1. gaseous Si(NEt2)(OMe)2, name: (diethylamido)dimethoxosilicon: binary-encounter-Bethe (BEB) theory on Hartree-Fock orbitals with an ωB97M-V threshold (remark: not checked against measurements) k$_{iz}$ (Maxwellian, T$_e$ = 2 eV) 7.1e-16 m³/s, k$_{iz}$ (Maxwellian, T$_e$ = 3 eV) 4.5e-15 m³/s, k$_{iz}$ (Maxwellian, T$_e$ = 5 eV) 2.8e-14 m³/s, k$_{iz}$ (Maxwellian, T$_e$ = 10 eV) 1.5e-13 m³/s
2. gaseous MoCl4(NEt2), name: tetrachloro(diethylamido)molybdenum: binary-encounter-Bethe (BEB) theory on Hartree-Fock orbitals with an ωB97M-V threshold (remark: not checked against measurements; its ionization threshold is unsure; Hartree-Fock's electronic state may differ from DFT's) k$_{iz}$ (Maxwellian, T$_e$ = 2 eV) 5.5e-16 m³/s, k$_{iz}$ (Maxwellian, T$_e$ = 3 eV) 4.8e-15 m³/s, k$_{iz}$ (Maxwellian, T$_e$ = 5 eV) 3.4e-14 m³/s, k$_{iz}$ (Maxwellian, T$_e$ = 10 eV) 1.9e-13 m³/s
3. gaseous RhF(CO)3, name: tricarbonylfluororhodium: binary-encounter-Bethe (BEB) theory on Hartree-Fock orbitals with an ωB97M-V threshold (remark: not checked against measurements; Hartree-Fock's electronic state may differ from DFT's) k$_{iz}$ (Maxwellian, T$_e$ = 2 eV) 1.9e-16 m³/s, k$_{iz}$ (Maxwellian, T$_e$ = 3 eV) 1.6e-15 m³/s, k$_{iz}$ (Maxwellian, T$_e$ = 5 eV) 1.1e-14 m³/s, k$_{iz}$ (Maxwellian, T$_e$ = 10 eV) 6.8e-14 m³/s
4. gaseous Mo(CO)2(PH3), name: dicarbonyl(phosphine)molybdenum: binary-encounter-Bethe (BEB) theory on Hartree-Fock orbitals with an ωB97M-V threshold (remark: not checked against measurements; Hartree-Fock's electronic state may differ from DFT's) k$_{iz}$ (Maxwellian, T$_e$ = 2 eV) 1.6e-15 m³/s, k$_{iz}$ (Maxwellian, T$_e$ = 3 eV) 8e-15 m³/s, k$_{iz}$ (Maxwellian, T$_e$ = 5 eV) 3.5e-14 m³/s, k$_{iz}$ (Maxwellian, T$_e$ = 10 eV) 1.4e-13 m³/s
5. gaseous VOF2, name: difluorooxovanadium: binary-encounter-Bethe (BEB) theory on Hartree-Fock orbitals with an ωB97M-V threshold (remark: not checked against measurements; its ionization threshold is unsure; Hartree-Fock's electronic state may differ from DFT's) k$_{iz}$ (Maxwellian, T$_e$ = 2 eV) 2.2e-17 m³/s, k$_{iz}$ (Maxwellian, T$_e$ = 3 eV) 2.8e-16 m³/s, k$_{iz}$ (Maxwellian, T$_e$ = 5 eV) 3e-15 m³/s, k$_{iz}$ (Maxwellian, T$_e$ = 10 eV) 2.4e-14 m³/s
6. gaseous Cu(OH), name: hydroxocopper: binary-encounter-Bethe (BEB) theory on Hartree-Fock orbitals with an ωB97M-V threshold (remark: not checked against measurements; Hartree-Fock's electronic state may differ from DFT's) k$_{iz}$ (Maxwellian, T$_e$ = 2 eV) 1.4e-16 m³/s, k$_{iz}$ (Maxwellian, T$_e$ = 3 eV) 1.1e-15 m³/s, k$_{iz}$ (Maxwellian, T$_e$ = 5 eV) 6.6e-15 m³/s, k$_{iz}$ (Maxwellian, T$_e$ = 10 eV) 3.3e-14 m³/s
7. gaseous B(iPr)Cl2, name: dichloro(isopropyl)borane: binary-encounter-Bethe (BEB) theory on Hartree-Fock orbitals with an ωB97M-V threshold (remark: not checked against measurements) k$_{iz}$ (Maxwellian, T$_e$ = 2 eV) 1.9e-16 m³/s, k$_{iz}$ (Maxwellian, T$_e$ = 3 eV) 2.1e-15 m³/s, k$_{iz}$ (Maxwellian, T$_e$ = 5 eV) 1.7e-14 m³/s, k$_{iz}$ (Maxwellian, T$_e$ = 10 eV) 9.8e-14 m³/s
8. gaseous TiF4, name: titanium tetrafluoride: binary-encounter-Bethe (BEB) theory on Hartree-Fock orbitals with an ωB97M-V threshold (remark: not checked against measurements; Hartree-Fock's electronic state may differ from DFT's) k$_{iz}$ (Maxwellian, T$_e$ = 2 eV) 8.7e-18 m³/s, k$_{iz}$ (Maxwellian, T$_e$ = 3 eV) 1.8e-16 m³/s, k$_{iz}$ (Maxwellian, T$_e$ = 5 eV) 2.5e-15 m³/s, k$_{iz}$ (Maxwellian, T$_e$ = 10 eV) 2.3e-14 m³/s
9. gaseous GaH(OiPr), name: hydrido(isopropoxo)gallium: binary-encounter-Bethe (BEB) theory on Hartree-Fock orbitals with an ωB97M-V threshold (remark: not checked against measurements) k$_{iz}$ (Maxwellian, T$_e$ = 2 eV) 4e-16 m³/s, k$_{iz}$ (Maxwellian, T$_e$ = 3 eV) 2.7e-15 m³/s, k$_{iz}$ (Maxwellian, T$_e$ = 5 eV) 1.6e-14 m³/s, k$_{iz}$ (Maxwellian, T$_e$ = 10 eV) 8.4e-14 m³/s
10. gaseous MnCl(CO)4, name: tetracarbonylchloromanganese: binary-encounter-Bethe (BEB) theory on Hartree-Fock orbitals with an ωB97M-V threshold (remark: not checked against measurements; its ionization threshold is unsure; Hartree-Fock's electronic state may differ from DFT's) k$_{iz}$ (Maxwellian, T$_e$ = 2 eV) 2.9e-16 m³/s, k$_{iz}$ (Maxwellian, T$_e$ = 3 eV) 2.2e-15 m³/s, k$_{iz}$ (Maxwellian, T$_e$ = 5 eV) 1.5e-14 m³/s, k$_{iz}$ (Maxwellian, T$_e$ = 10 eV) 8.6e-14 m³/s
11. gaseous AsH2(NEt2), name: (diethylamino)arsine: binary-encounter-Bethe (BEB) theory on Hartree-Fock orbitals with an ωB97M-V threshold (remark: not checked against measurements) k$_{iz}$ (Maxwellian, T$_e$ = 2 eV) 5.8e-16 m³/s, k$_{iz}$ (Maxwellian, T$_e$ = 3 eV) 4.1e-15 m³/s, k$_{iz}$ (Maxwellian, T$_e$ = 5 eV) 2.4e-14 m³/s, k$_{iz}$ (Maxwellian, T$_e$ = 10 eV) 1.2e-13 m³/s
12. gaseous Se(OH)(OEt), name: ethoxo(hydroxo)selenium: binary-encounter-Bethe (BEB) theory on Hartree-Fock orbitals with an ωB97M-V threshold (remark: not checked against measurements) k$_{iz}$ (Maxwellian, T$_e$ = 2 eV) 3.6e-16 m³/s, k$_{iz}$ (Maxwellian, T$_e$ = 3 eV) 2.5e-15 m³/s, k$_{iz}$ (Maxwellian, T$_e$ = 5 eV) 1.5e-14 m³/s, k$_{iz}$ (Maxwellian, T$_e$ = 10 eV) 7.9e-14 m³/s
13. gaseous Sb(NH2)2, name: diamidoantimony: binary-encounter-Bethe (BEB) theory on Hartree-Fock orbitals with an ωB97M-V threshold (remark: not checked against measurements) k$_{iz}$ (Maxwellian, T$_e$ = 2 eV) 8.6e-16 m³/s, k$_{iz}$ (Maxwellian, T$_e$ = 3 eV) 4.4e-15 m³/s, k$_{iz}$ (Maxwellian, T$_e$ = 5 eV) 2e-14 m³/s, k$_{iz}$ (Maxwellian, T$_e$ = 10 eV) 8.2e-14 m³/s
14. gaseous Si(nBu)F2, name: butyldifluorosilicon: binary-encounter-Bethe (BEB) theory on Hartree-Fock orbitals with an ωB97M-V threshold (remark: not checked against measurements) k$_{iz}$ (Maxwellian, T$_e$ = 2 eV) 2.7e-16 m³/s, k$_{iz}$ (Maxwellian, T$_e$ = 3 eV) 2.1e-15 m³/s, k$_{iz}$ (Maxwellian, T$_e$ = 5 eV) 1.5e-14 m³/s, k$_{iz}$ (Maxwellian, T$_e$ = 10 eV) 8.5e-14 m³/s
15. gaseous P(SH)3, name: tris(sulfanyl)phosphine: binary-encounter-Bethe (BEB) theory on Hartree-Fock orbitals with an ωB97M-V threshold (remark: not checked against measurements) k$_{iz}$ (Maxwellian, T$_e$ = 2 eV) 6.3e-16 m³/s, k$_{iz}$ (Maxwellian, T$_e$ = 3 eV) 4.5e-15 m³/s, k$_{iz}$ (Maxwellian, T$_e$ = 5 eV) 2.6e-14 m³/s, k$_{iz}$ (Maxwellian, T$_e$ = 10 eV) 1.2e-13 m³/s
16. gaseous Ge(iPr)Cl3, name: trichloro(isopropyl)germane: binary-encounter-Bethe (BEB) theory on Hartree-Fock orbitals with an ωB97M-V threshold (remark: not checked against measurements) k$_{iz}$ (Maxwellian, T$_e$ = 2 eV) 2.4e-16 m³/s, k$_{iz}$ (Maxwellian, T$_e$ = 3 eV) 2.6e-15 m³/s, k$_{iz}$ (Maxwellian, T$_e$ = 5 eV) 2.1e-14 m³/s, k$_{iz}$ (Maxwellian, T$_e$ = 10 eV) 1.2e-13 m³/s
17. gaseous SnCl3(OPh), name: trichloro(phenoxo)tin: binary-encounter-Bethe (BEB) theory on Hartree-Fock orbitals with an ωB97M-V threshold (remark: not checked against measurements) k$_{iz}$ (Maxwellian, T$_e$ = 2 eV) 5.7e-16 m³/s, k$_{iz}$ (Maxwellian, T$_e$ = 3 eV) 4.5e-15 m³/s, k$_{iz}$ (Maxwellian, T$_e$ = 5 eV) 3e-14 m³/s, k$_{iz}$ (Maxwellian, T$_e$ = 10 eV) 1.6e-13 m³/s
18. gaseous SiF3Cl, name: chlorotrifluorosilane: binary-encounter-Bethe (BEB) theory on Hartree-Fock orbitals with an ωB97M-V threshold (remark: not checked against measurements) k$_{iz}$ (Maxwellian, T$_e$ = 2 eV) 3.5e-17 m³/s, k$_{iz}$ (Maxwellian, T$_e$ = 3 eV) 4.7e-16 m³/s, k$_{iz}$ (Maxwellian, T$_e$ = 5 eV) 4.7e-15 m³/s, k$_{iz}$ (Maxwellian, T$_e$ = 10 eV) 3.4e-14 m³/s
19. gaseous Si(NCO)3, name: tris(isocyanato)silicon: binary-encounter-Bethe (BEB) theory on Hartree-Fock orbitals with an ωB97M-V threshold (remark: not checked against measurements) k$_{iz}$ (Maxwellian, T$_e$ = 2 eV) 2.2e-16 m³/s, k$_{iz}$ (Maxwellian, T$_e$ = 3 eV) 1.7e-15 m³/s, k$_{iz}$ (Maxwellian, T$_e$ = 5 eV) 1.2e-14 m³/s, k$_{iz}$ (Maxwellian, T$_e$ = 10 eV) 7.4e-14 m³/s
20. gaseous Zr(NHMe)(OMe)3, name: trimethoxo(methylamido)zirconium: binary-encounter-Bethe (BEB) theory on Hartree-Fock orbitals with an ωB97M-V threshold (remark: not checked against measurements; Hartree-Fock's electronic state may differ from DFT's) k$_{iz}$ (Maxwellian, T$_e$ = 2 eV) 5.4e-16 m³/s, k$_{iz}$ (Maxwellian, T$_e$ = 3 eV) 4e-15 m³/s, k$_{iz}$ (Maxwellian, T$_e$ = 5 eV) 2.5e-14 m³/s, k$_{iz}$ (Maxwellian, T$_e$ = 10 eV) 1.4e-13 m³/s
21. gaseous TaF2, name: tantalum difluoride: binary-encounter-Bethe (BEB) theory on Hartree-Fock orbitals with an ωB97M-V threshold (remark: not checked against measurements; Hartree-Fock's electronic state may differ from DFT's; a ground state's spin is unsure) k$_{iz}$ (Maxwellian, T$_e$ = 2 eV) 3.5e-16 m³/s, k$_{iz}$ (Maxwellian, T$_e$ = 3 eV) 2.1e-15 m³/s, k$_{iz}$ (Maxwellian, T$_e$ = 5 eV) 1.1e-14 m³/s, k$_{iz}$ (Maxwellian, T$_e$ = 10 eV) 4.7e-14 m³/s
22. gaseous N2O, name: nitrous oxide: binary-encounter-Bethe (BEB) theory on Hartree-Fock orbitals with an ωB97M-V threshold (remark: not checked against measurements) k$_{iz}$ (Maxwellian, T$_e$ = 2 eV) 2.7e-17 m³/s, k$_{iz}$ (Maxwellian, T$_e$ = 3 eV) 3.2e-16 m³/s, k$_{iz}$ (Maxwellian, T$_e$ = 5 eV) 2.8e-15 m³/s, k$_{iz}$ (Maxwellian, T$_e$ = 10 eV) 1.9e-14 m³/s
23. gaseous MeOCH2CH2OMe, name: 1,2-dimethoxyethane: binary-encounter-Bethe (BEB) theory on Hartree-Fock orbitals with an ωB97M-V threshold (remark: not checked against measurements) k$_{iz}$ (Maxwellian, T$_e$ = 2 eV) 2.4e-16 m³/s, k$_{iz}$ (Maxwellian, T$_e$ = 3 eV) 2e-15 m³/s, k$_{iz}$ (Maxwellian, T$_e$ = 5 eV) 1.4e-14 m³/s, k$_{iz}$ (Maxwellian, T$_e$ = 10 eV) 8.2e-14 m³/s
24. gaseous SiH(NHtBu), name: (tert-butylamido)hydridosilicon: binary-encounter-Bethe (BEB) theory on Hartree-Fock orbitals with an ωB97M-V threshold (remark: not checked against measurements) k$_{iz}$ (Maxwellian, T$_e$ = 2 eV) 6.6e-16 m³/s, k$_{iz}$ (Maxwellian, T$_e$ = 3 eV) 4.3e-15 m³/s, k$_{iz}$ (Maxwellian, T$_e$ = 5 eV) 2.5e-14 m³/s, k$_{iz}$ (Maxwellian, T$_e$ = 10 eV) 1.2e-13 m³/s